Simulation summary

## CHNH(ads) → CH(ads) + NH(ads) on NiSi(010) (Ni–Si termination, axis order b < a < c)
harmonic transition-state theory on r²SCAN+rVV10//rev-vdW-DF2 results
remark: the same calculation in rev-vdW-DF2 missed its lab check on barriers
log10(k1/s⁻¹), forward step, T = 200 °C: -1.4
log10(k1/s⁻¹), forward step, T = 300 °C: 1.1
log10(k1/s⁻¹), forward step, T = 400 °C: 2.9
log10 of the backward rate constant in site⁻¹ s⁻¹ at 300 °C and unit coverages: -6.1

## hydroxyl-covered monoclinic HfO2(-111) with OH densities of 2.3 nm⁻² (terminal) and 2.3 nm⁻² (bridging), O atom (bonded to C and Si; accepting an H bond from O) of intact adsorbed (3-aminopropyl)triethoxysilane, coverage 0.76 × 10¹⁴ cm⁻²
HSE06 ΔSCF on r²SCAN+rVV10 geometries results
remark: its lab check passed, but had no case like this; partly dissociated, with a bond stretched by over 18%; a bond of the surface opens
O 1s XPS peak position on a binding-energy scale zeroed at the adsorbate-free surface's vacuum level and calibrated with one measured line: 536.86 eV
O 1s binding energy shift relative to the substrate peak: 1.66 eV

## otherwise H-covered Ge(001)-2×1, with its top layer of Si, band of the Si-H stretch of SiH2 bonded to two Ge (the higher in wavenumber of 2 such; one mode per cell) at the reacting site before the step Cl* + H* → HCl(g) (with both atoms from the first of two neighbouring top atoms that aren't dimerised (SiH-Cl and SiH-H); each site atom also has an outer H), 2.6 nm² supercell
PBEsol results
remark: not checked against measurements; rough, from few k-points
IR intensity per cell summed over both in-plane directions: 17 km/mol

## BCl3 adsorbed on Si(110), with one H on each top Si atom, coverage 0.80 per nm², intact
r²SCAN+rVV10 results
remark: not checked against measurements
adsorption energy E_ads (negative = exothermic): -0.28 eV

## amorphous In-Zn-O with In:Zn = 2:1, O atom (bonded to 4 In; 2.91 Å from the defect) at an O vacancy (charge +2; the missing O was bonded to 3 In and 1 Zn; nearest metals In at 2.1 Å, In at 2.2 Å, Zn at 2.3 Å, In at 2.7 Å and Zn at 3.2 Å)
LAK on r²SCAN geometries results
remark: such values missed their lab check; a learned potential made the glass; includes a lasting rearrangement of the glass; the sign means little, as η is near 1
nuclear quadrupole coupling constant C_Q of ¹⁷O: 1.18 MHz

## monoclinic (P21/c) ZrO2 with La on 6.25% of the cation sites and Ta on 6.25% of the cation sites, clamped to the polar phase's (001) plane at +2% biaxial strain, in its own lowest orientation, one quasi-random Zr28La2Ta2O64 cell
r²SCAN+rVV10 results
Z*(La), mean: 4.34 e
Z*(Zr), mean: 5.32 e
Z*(Ta), mean: 6.34 e
Z*(O), mean: -2.66 e

## free-standing wurtzite (P6_3mc) ZnO(0001) slab with 6 cation layers, NH2⁻/H⁺ adsorbed on the positive/negative polar surface, 2 of each per 2×2 supercell of area 36 Å²
one-shot HSE06 on r²SCAN+rVV10 orbitals and geometries results
remark: not checked against measurements; rough, as the bare film leaves this phase
NH3 adsorption energy per pair of charges placed on the faces, relative to the clean slab (negative if exothermic): -2.418 eV

## gaseous Mg(iPr-amd)⁻, anion of: (N,N'-diisopropylacetamidinato)magnesium
ωB97M-V//ωB97X-D3(BJ) results
multiplicity of the most stable spin state: 1

## a-InGaZnO (In:Ga:Zn = 2:2:1), O atom (bonded to 3 In and 1 Zn; to 3 In without the defect; 3.38 Å from the defect) at interstitial H (charge -1; as a hydroxyl; nearest metals In at 2.6 Å, Ga at 2.7 Å, In at 2.8 Å, In at 2.9 Å and In at 2.9 Å)
LAK on r²SCAN geometries results
remark: such values missed their lab check; a learned potential made the glass; the structure isn't a minimum in HSE06; metals trap two of the electrons, and in HSE06 such forms are almost never as stable as charge +1; includes a lasting rearrangement of the glass
nuclear quadrupole coupling constant C_Q of ¹⁷O: -2.51 MHz

## gaseous Rh(OAc)3, name: tris(acetato)rhodium
ωB97M-V//ωB97X-D3(BJ) results
ΔE_relax (cation, neutral geometry → cation geometry): -0.20 eV
energy change on structural relaxation of the anion after vertical electron attachment: -1.63 eV

## non-crystalline TiO2 with 4.1 surface OH groups per square nanometer, (ethylcyclopentadienyl)(pyrrolyl)ruthenium adsorbed, 1.46 nm² surface unit cell
rev-vdW-DF2//r²SCAN+rVV10 results
remark: not checked against measurements; one patch of a glass that a learned potential made
adsorption energy of the intact molecule, negative when bound: -1.54 eV

## Zr3Al intermetallic (Pm-3m), antisite Al on the Zr sublattice (AlZr)
PBEsol + dilute-defect thermodynamics results
remark: not checked against measurements
effective formation energy at 300 °C in the stoichiometric crystal: 0.88 eV
effective formation energy at 300 °C with 0.2 at.% excess Al: 0.00 eV
effective formation energy at 300 °C with 0.2 at.% excess Zr: 1.76 eV

## amorphous InGaZnO4 of low density (4.75 g/cm³), Ga atom (bonded to 4 O; 3.80 Å from the defect) at an O vacancy holding two H (charge 0; as two H on metals; the missing O was bonded to 1 In and 3 Zn; nearest metals Zn at 1.9 Å, In at 2.0 Å, Zn at 2.1 Å, Zn at 2.9 Å and Zn at 3.1 Å)
LAK on r²SCAN geometries results
remark: such values missed their lab check; a learned potential made the glass
⁷¹Ga QCC (C_Q): -8.3 MHz

## gaseous CH3CF2, name: 1,1-difluoroethyl radical
PBE0-D3(BJ)//ωB97X-D3(BJ) results
adiabatic ionization energy: 7.77 eV

## ZrO2:(Y,F) in the polar Pca2₁ phase, 12.5% cation-site Y and 6.25% anion-site F, σ = 0, one Zr28Y4O60F4 SQS supercell, coherent polarization reversal with polar/spacer layer exchange
HSE06 on r²SCAN+rVV10 geometries results
calculated E_gap (at the transition state): 5.49 eV

## P21/c monoclinic phase of Hf0.5Zr0.5O2 with Ba dopants at 3.12% of cation sites and charge-neutralizing O vacancies at 1.56% of sites, coherent with the (001) plane of the polar phase at +1% biaxial strain, in its own most stable orientation, one SQS supercell (Zr16Hf15BaO63)
r²SCAN+rVV10 results
Z*(Ba), mean: 2.87 e
Z*(Hf), mean: 5.17 e
Z*(Zr), mean: 5.23 e
Z*(O), mean: -2.60 e

## gas-phase dissociative electron attachment e⁻ + GaH2(NHMe) → GaH2⁻ + NHMe
PBE0-D3(BJ)//ωB97X-D3(BJ) results
remark: not checked against measurements
0 K thermochemical threshold energy: 2.43 eV

## amorphous Ga-Zn oxide (Ga:Zn = 1:1), Zn atom (neighbours O at 1.98, 2.04 and 2.09 Å; H at 1.68 Å; nearest metal Zn at 2.98 Å; 1.6 Å from the defect) at an O vacancy holding one H (charge +1; as H on metal; the missing O was bonded to 2 Ga and 2 Zn; nearest metals Zn at 1.6 Å, Zn at 1.9 Å, Ga at 3.1 Å, Zn at 3.1 Å and Ga at 3.2 Å)
r2SCAN results
remark: such values missed their lab check; a learned potential made the glass; includes a lasting rearrangement of the glass
electric quadrupole interaction constant C_Q(⁶⁷Zn): 8.1 MHz
ηQ: 0.25

## dissociative electron attachment to gas-phase TeI2 yielding TeI⁻ + I
CCSD(T)//ωB97X-D3(BJ) results
remark: not checked against measurements
0 K thermochemical threshold energy: -0.92 eV

## the gas-phase dissociative electron attachment e⁻ + CF2BrCF2Br → CF2BrCF2 + Br⁻, parent molecule: 1,2-dibromotetrafluoroethane
ωB97M-V//ωB97X-D3(BJ) results
remark: not checked against measurements
0 K thermochemical threshold energy: -0.41 eV

## Mo(110) (clean surface), reaction Hf(NMe2)4 → Hf(NMe2)3* + NMe2* (Hf(NMe2)4 = tetrakis(dimethylamido)hafnium) at a full inhibitor layer of butanal (bound by butanal → C4H7O* + ½ H2; 5.9 per nm²), 1.54 nm² surface unit cell
rev-vdW-DF2//r²SCAN+rVV10 results
remark: not checked against measurements; from a constrained structure, not a true saddle
transition-state energy relative to the separated reactants: 5.50 eV
activation energy from the adsorbed state: 6.02 eV
ETS(inhibited) − ETS(uninhibited), each at its best site: 8.24 eV

## hydrogenated amorphous silicon carbonitride (SiCN:H) with 39% H (modelled as Si36N22C28H54), reaction Si-C + HF → Si-F + H-C of one molecule with one Si-C bond, at one 1.87 Å bond picked for a low transition state, with the attacked Si bonded to 4 C, and the leaving C to 1 H and 3 Si at angles of 85°, 104° and 123° to the bond, at the transition state
r²SCAN+rVV10 results
remark: the glass is a bond-switching model
q_Bader(attacked Si): 2.75 e
partial charge (Bader) on the leaving C: -1.92 e
q_Bader(F of the molecule): -0.79 e
net atomic charge of the transferred H from Bader analysis: 0.45 e

## cubic InP (F-43m), C on the In site (CIn), net charge +1 per defect, number density 1 x 10^20/cm^3, scattering by free charge carriers excluded
PBEsol (partly with r²SCAN force constants) + T-matrix and Boltzmann transport results
remark: the same calculation in r2SCAN missed its lab check on dopants that give free carriers; the defect's scattering is probably a little low
mode-averaged phonon-defect scattering rate at ν = 0.5 THz: 0.077 ns⁻¹
mode-averaged phonon-defect scattering rate at ν = 1 THz: 2.1 ns⁻¹
mode-averaged phonon-defect scattering rate at ν = 1.5 THz: 25 ns⁻¹
mode-averaged phonon-defect scattering rate at ν = 2 THz: 65 ns⁻¹
mode-averaged phonon-defect scattering rate at ν = 3 THz: 300 ns⁻¹

## H interstitial in amorphous In-Ga-Zn-O (In:Ga:Zn = 1:1:2), Fermi energy at EC, chemical potential set by ½H2
HISS results
remark: a learned potential made the glass; not checked against measurements; some of its traps are shallow in r2SCAN, and may ionise in a larger cell
standard deviation of the site-dependent formation energy for the charge state q = -1: 0.42 eV

## clean CoSi2(111) surface with Si–Co–Si trilayer termination, surface Co atom (bonded to 5 Si, and to O of the adsorbate; 0.5 Å below the adsorbate-free surface's top heavy atom) beside reacted O3 (split into 2 × O (on Si) and O (on Co and Si)), coverage 0.91 × 10¹⁴ cm⁻²
r²SCAN on r²SCAN+rVV10 geometries results
remark: other products may be lower
Q_Bader of Co (ground state): -0.56 e
QTAIM charge of Co in the presence of the core hole, including the hole's charge: -0.37 e

## gaseous ZnMe2(PH3)
PBE0-D3(BJ) results
dipole moment of the molecule, μ: 1.57 D
E_HOMO: -6.94 eV
calculated frontier orbital energy gap: 6.50 eV
zero-point correction: 250.6 kJ/mol
S°(298 K): 421 J/(mol K)
harmonic wavenumber of the strongest infrared band: 711 cm-1

## the reaction SiHCH3* → CH3* + SiH* on Si-terminated tetragonal MoSi2(112)
RPBE//rev-vdW-DF2 results
remark: not checked against measurements; the surface itself rearranges
energy of reaction with all species adsorbed separately: -0.30 eV

## a-InGaZnO (In:Ga:Zn = 1:3:6), Ga atom (bonded to 4 O; 3.09 Å from the defect) at interstitial H (charge -1; as H on metal; nearest metals Ga at 1.6 Å, Zn at 1.9 Å, Zn at 2.6 Å, Ga at 2.7 Å and Ga at 3.1 Å)
HSE06 on r²SCAN geometries results
remark: such values missed their lab check; a learned potential made the glass; usually not the lowest form at this charge; the sign means little, as η is near 1
⁷¹Ga QCC (C_Q): -10.1 MHz

## pre-reaction adduct for gas-phase formation of MoO2(CH3O)Br and SiBr(OSiH3)3 from MoO2Br2 and Si(OCH3)(OSiH3)3, singlet; second reactant: a molecular model of a methoxy group; surface modeled: silica
ωB97X-D3(BJ) results
entropy relative to the separated reactants at 298 K and 1 bar: -225.4 J/(mol K)
length of the additional Mo-O bond between the two reactants: 2.41 angstrom
Mo-O Mayer bond order (extra bond between the reactants): 0.17
net charge of the first reactant fragment from Hirshfeld population analysis: -0.13 e

## the reaction Al(CH3)2* → Al(CH3)* + CH3* on Al/Ir-terminated IrAl(110)
rev-vdW-DF2 results
Al-C bond length in the transition state (breaking bond): 3.54 angstrom
absolute value of the transition-state imaginary frequency, frozen slab: 173 cm-1
net atomic Bader charges summed over the adsorbate in the transition state: 0.85 e
ZPE correction to Ea,fwd: -0.07 eV

## gas-phase reaction WO2Et2 → WO2HEt + C2H4
ωB97M-V//PBE0-D3(BJ) results
remark: not checked against measurements
ΔH_298K for the reaction: 128.2 kJ/mol
ΔrG (298 K, 1 bar): 86 kJ/mol
ΔrG (500 K, 1 bar): 56 kJ/mol
ΔrG (700 K, 1 bar): 27 kJ/mol

## bare Rh(111) slab, C atom (bonded to 3 H and Si; one of 3 alike) of intact adsorbed SiMe3Cl, coverage 1.01 × 10¹⁴ cm⁻²
r²SCAN on r²SCAN+rVV10 geometries results
remark: at best metastable, as a reacted form is lower
Q_Bader of C (ground state): -0.78 e
range of initial-state C 1s core-level shifts among like atoms (max − min): 0.15 eV